triclinic InTiO3 (P-1, triclinic) / r2SCAN+U / density: 5.92 g/cm³